crystal; space group; system; functional; remark; result
Ta on W's site in free-standing monolayer WSSe (Janus 2H); -; -; r2SCAN+rVV10+SOC; "a carrier spreads over the cell; such values missed their lab check"; "transition level above valence band (0/-1) 0.41 eV; transition level below conduction band (0/-1) 1.17 eV; transition level relative to the vacuum level (0/-1) -5.02 eV"
the reaction CH2NH* → CH2N* + H* on Si-terminated C54-TiSi2(111); -; -; RPBE//rev-vdW-DF2; -; "activation barrier from the adsorbed reactant 1.32 eV; energy of the transition state relative to the gas-phase reactant 0.34 eV"
polar orthorhombic (Pca21) Hf0.5Zr0.5O2 with Nb on 12.5% of the cation sites and N on 6.25% of the anion sites; -; stress-free, one quasi-random Hf14Zr14Nb4O60N4 cell, lowest unconstrained path found for polarization reversal in 32 formula units; DFT (r2SCAN); not checked against measurements; switching barrier 47.8 meV per formula unit
[1-10] Σ3 asymmetric tilt GB of face-centered cubic Ir, boundary plane (77-5)/(-1 -1 11); -; -; PBEsol + Landauer transport; the same calculation in r2SCAN missed its lab check; "specific resistance 0.479 fΩ m²; mean electron reflection probability (incident from the (77-5) grain) 47.3 %; mean electron reflection probability (incident from the (-1 -1 11) grain) 50.2 %; Landauer conductance per area 1.017 ×10¹⁵ S/m²"
clean Mo(110); -; "reaction Mo(cht)(CO)3 → Mo(cht)(CO)2* + CO* (Mo(cht)(CO)3 = tricarbonyl(cycloheptatriene)molybdenum) at a full inhibitor layer of trimethoxy(propyl)silane (bound by Si(nPr)(OMe)3 → SiC5H13O2* + CH2O* + ½ H2; 2.0 per nm²), less one molecule per cell,, 1.54 nm² cell, gas at 10 Pa"; transition-state theory on rev-vdW-DF2//r2SCAN+rVV10; "not checked against measurements; a spectator ligand has slipped on or left its metal; a structure isn't fully relaxed; an unconfirmed saddle; the inhibitors move aside, over an unknown barrier; with estimated vibrations"; "log10 of the net rate per site in s⁻¹, ignoring competing reactions (150 °C) 4.2; log10 of the net rate per site in s⁻¹, ignoring competing reactions (250 °C) 4.1; log10 of the net rate per site in s⁻¹, ignoring competing reactions (350 °C) 4.1"
the gas-phase dissociation Ir(SiH3)(CO) → Ir(SiH3) + CO; -; -; PBE0-D3(BJ)//ωB97X-D3(BJ); "not checked against measurements; includes a large, rough spin-orbit shift"; bond dissociation energy at 0 K 2.61 eV
amorphous InGaZnO4; -; "O atom (bonded to 1 In, 1 Ga and 2 Zn; 3.98 Å from the defect) at an O vacancy holding one H (charge +1; as H on metal; the missing O was bonded to 2 Ga and 1 Zn; nearest metals Ga at 1.8 Å, Zn at 2.0 Å, Ga at 2.8 Å, Zn at 3.2 Å and In at 3.3 Å)"; HSE06 on r2SCAN geometries; "such values missed their lab check; a learned potential made the glass"; quadrupole coupling C_Q of ¹⁷O 2.77 MHz
dititanium nitride; P42/mnm, #136; O diffusing interstitially, in the fastest direction, along [001], under 1 bar of O2, as if the solution stayed dilute and no compound formed; r2SCAN+rVV10 + harmonic transition-state theory on rescaled r2SCAN geometries and vibrations; "not checked against measurements; one saddle of the network is mostly a move of host atoms, with an assumed prefactor; beyond the dilute limit, so only a formal value"; "log10 of the permeability in atoms/(m s) (100 °C) 70.3; log10 of the permeability in atoms/(m s) (400 °C) 46.7; log10 of the permeability in atoms/(m s) (800 °C) 35.9"
o-hafnia; Pca21, #29; O-site vacancy paired with an O-site vacancy (VO–VO), charge +1, spin 1/2, on the O site with 3 Hf at a mean 2.10 Å and the O site with 4 Hf at a mean 2.18 Å, about C1 symmetry, nucleus: Hf with 6 O at 2.03 to 2.20 Å, 5.12 Å from the atom with the most spin; PBEsol on HSE06 geometries; "hardly checked against measurements for such a metal; the electron may be partly the host's own; the orbital term is left out, and may be large; the isotropic part lacks core polarization"; "isotropic ¹⁷⁷Hf hyperfine coupling a 14.7 MHz; axial ¹⁷⁷Hf hyperfine coupling b (A∥ = a + 2b) 1.21 MHz"
amorphous In-Ga-Zn oxide (In:Ga:Zn = 2:2:1); -; "O atom (bonded to 3 In and 1 Ga; 3.91 Å from the defect) at interstitial H (charge +1; as a hydroxyl; nearest metals Ga at 2.4 Å, In at 2.6 Å, In at 2.7 Å, In at 3.0 Å and Ga at 3.3 Å)"; DFT (r2SCAN); "such values missed their lab check; a learned potential made the glass; includes a lasting rearrangement of the glass"; "quadrupole coupling C_Q of ¹⁷O 2.08 MHz; field-gradient asymmetry η 0.32"
pristine NiAl(110); -; reaction RuCp2 → Ru(C5H5)* + C5H5* (RuCp2 = bis(cyclopentadienyl)ruthenium), 0.92 nm² cell, gas at 10 Pa; transition-state theory on optB88-vdW//r2SCAN+rVV10; "r2SCAN+rVV10 missed its lab check on sticking probabilities; a higher saddle may lie on the way; a lower path may exist; other bonds change too; the product can fall back, so it assumes a further step that takes 1 s; the saddle covers only part of the step; with estimated vibrations"; "log10 of the net rate per site in s⁻¹, ignoring competing reactions (150 °C) -11.1; log10 of the net rate per site in s⁻¹, ignoring competing reactions (250 °C) -8.9; log10 of the net rate per site in s⁻¹, ignoring competing reactions (350 °C) -8.4; log10 of the net rate per site in s⁻¹, ignoring competing reactions (450 °C) -8.9"
amorphous In-Ga-Zn oxide (In:Ga:Zn = 2:1:1); -; "O atom (bonded to 2 In and 1 Ga; to 3 In and 1 Ga without the defect; 3.72 Å from the defect) at an O vacancy (charge +2; the missing O was bonded to 3 In and 1 Zn; nearest metals Zn at 2.1 Å, In at 2.2 Å, In at 2.8 Å, In at 2.9 Å and Ga at 3.1 Å)"; HSE06 on r2SCAN geometries; "such values missed their lab check; a learned potential made the glass; includes a lasting rearrangement of the glass"; quadrupole coupling C_Q of ¹⁷O 4.24 MHz
the transition state of the gas-phase reaction HfCl4 + cyclo[NHSiH2NHSiH2] → Hf(cyclo[NSiH2NHSiH2])Cl3 + HCl; -; "singlet path; second reactant: a molecular model of a silazane ring of two Si; surface modeled: silicon nitride"; ωB97X-D3(BJ); -; "magnitude of the imaginary frequency 143 cm-1; total Hirshfeld charge on the first reactant's atoms -0.02 e"
zinc-blende GaSb; F-43m; Hf on Ga's site, with the pure elements as reservoirs; r2SCAN+rVV10 with HSE06 band edges; "an unsure finite-size correction; not checked against measurements"; "formation energy with Fermi level in mid gap 1.47 eV; most stable charge with Fermi level in mid gap 1 e"
gas-phase dissociation Re(O)Me → ReO + CH3; -; -; PBE0-D3(BJ)//ωB97X-D3(BJ); "not checked against measurements; a ground state's spin is unsure; lacks the spin-orbit correction"; bond dissociation energy at 0 K 3.23 eV
gas-phase dissociation Se(iPr)2⁺ → Se(iPr) + iPr⁺; -; -; ωB97M-V//ωB97X-D3(BJ); not checked against measurements; dissociation energy at 0 K 1.90 eV
Ga2O3; C2/m; β-gallia-type structure, axes b < c < a, β = 104°, in tension along [001], other stresses relaxed; DFT (r2SCAN); -; Young's modulus (at small strain) 251 GPa
the gas-phase dissociative electron attachment e⁻ + Ru(O)H2 → Ru(O)H + H⁻; -; -; B2GP-PLYP-D3(BJ)//ωB97X-D3(BJ); not checked against measurements; thermochemical threshold energy at 0 K 2.21 eV
dissociative ionization of gas-phase FNO by electron impact to give NF⁺ + O + 2e⁻; -; -; CCSD(T)//ωB97X-D3(BJ); not checked against measurements; thermochemical threshold energy at 0 K 17.93 eV
bare Mo(110) versus AlN(0001), with NH2 on three in four of the top Al atoms and NH3 on the rest; -; initial uptake of tetrakis(dimethylamido)molybdenum with no inhibitor, precursor at 10 Pa; transition-state theory on optB88-vdW//r2SCAN+rVV10 (no better than guessing on published processes); "r2SCAN+rVV10 missed its lab check on sticking probabilities; first steps on ideal surfaces, not a film's selectivity; this approach missed its lab check on selectivity; uptake on AlN may be too low; uptake on Mo(110) may be too high"; "log10 of the uptake rate on Mo(110) over that on AlN (150 °C) 18.6; log10 of the uptake rate on Mo(110) over that on AlN (250 °C) 16.7; log10 of the uptake rate on Mo(110) over that on AlN (350 °C) 15.3"
wurtzite GaN co-doped with Ca (16.7% of cation sites) and Hf (16.7% of cation sites); -; (0001) film at 0% biaxial strain, one quasi-random Ga32Ca8Hf8N48 cell, single domain; DFT (r2SCAN); not checked against measurements; "piezoelectric constant e33 1.30 C/m²; piezoelectric constant e31 -0.56 C/m²; piezoelectric constant e15 -0.27 C/m²; piezoelectric constant e31,f of a clamped film -1.20 C/m²"
free-standing (101) slab of polar orthorhombic (Pca21) ZrO2 with 8 cation layers; -; polar axis c, with 2 H2O taken up on each face and 1 × (H⁺ taken off on the positive face and H⁺ added on the negative face) per 37 Å² cell; r2SCAN+rVV10; "the same calculation in HSE06 missed its lab check; sensitive to the arrangement of H; the k-mesh can miss a band edge"; "ionisation energy (from the bulk band edge, polarization's positive face) 6.69 eV; ionisation energy (from the bulk band edge, polarization's negative face) 5.67 eV"
germanium dangling bond back-bonded to three germanium atoms near the interface of GeO2 with Ge(001); -; 1.5 Å into the Ge from interface 2, total charge 0, reaction: Ge-H → bare Ge + H in a nearby bond; DFT (r2SCAN); "one path at one site in one model; may include a change elsewhere in the stack; the products have a lower arrangement; not checked against measurements"; reaction energy (final less initial state) 1.15 eV
nickel monosilicide; Pnma, #62; MnP-type structure, axes b < a < c, in compression along [100], other stresses relaxed; DFT (r2SCAN); -; "volume change (at 12% compressive strain) -3.9 %; volume change (at 12.5% compressive strain) -3.3 %; volume change (at 12.8% compressive strain) -2.5 %; volume change (at 13% compressive strain) -0.2 %; volume change (at 14% compressive strain) -0.1 %"
the gas-phase dissociative electron attachment e⁻ + AlH3(NHMe2) → AlH2(NHMe2) + H⁻; -; -; PBE0-D3(BJ)//ωB97X-D3(BJ); not checked against measurements; thermochemical threshold energy at 0 K 2.95 eV
an isolated pair of neutral Ca and Ni atoms; -; lowest electronic state found, classical scattering by the repulsive part of the potential, by centre-of-mass energy; scalar-relativistic PBE0; not checked against measurements; "momentum-transfer cross section (at 100 eV) 3.00 Å²; momentum-transfer cross section (at 300 eV) 1.83 Å²; momentum-transfer cross section (at 1000 eV) 0.997 Å²; momentum-transfer cross section (at 3000 eV) 0.494 Å²"
α-beryllia; -; P replacing O (PO), neutral, 1 unpaired electron, 1e20 defects/cm³; r2SCAN + T-matrix and Boltzmann transport; "this method missed its lab check; leaves out scattering by the defect's spin or reorientation; the change in the bonds probably reaches beyond the atoms calculated"; "lattice thermal conductivity at 300 K (perpendicular to c) 121 W/(m K); lattice thermal conductivity at 300 K (along c) 142 W/(m K)"
Si dangling bond (backed by two Si and one O) near the interface of SiO2 on Si(001) under 1.5% biaxial tension; -; 0.8 Å into the Si from interface 2; TASK; "one site in one model; one charge is only metastable; the same calculation in HSE06 failed its lab check"; transition level above valence band of Si (0/-1) 1.20 eV
CaZn5; P6/mmm; r2SCAN structure; r2SCAN + Boltzmann transport with a constant mean free path; this method missed its lab check; "apparent carrier density from the size of the mean Hall coefficient at 295 K 4.78 ×10²² cm⁻³; Hall mobility at 295 K per nm of mean free path 1.09 cm²/(V s)"
S at the coherent twin boundary of a Σ3 (111)[1-10] symmetric tilt bicrystal of fcc Rh; -; 1.33 solute atoms per nm²; DFT (r2SCAN); this method missed its lab check; segregation energy from its most stable site in bulk Rh (negative if bound) (most stable site) -0.08 eV
a-InGaZnO (In:Ga:Zn = 3:1:2); -; In atom (bonded to 6 O at 2.11 to 2.26 Å), defect-free, quenched sample 7; LAK on r2SCAN geometries; "such values missed their lab check, which had only other elements; a learned potential made the glass"; quadrupole coupling C_Q of ¹¹⁵In 159 MHz
Sn-doped t-Hf0.5Zr0.5O2 (P42/nmc, 6.25% Sn on cation sites); -; clamped to the polar phase's (001) plane at 0% biaxial strain, in its own lowest orientation, one quasi-random Hf15Zr15Sn2O64 cell; DFT (r2SCAN); not checked against measurements; mean optical permittivity 4.83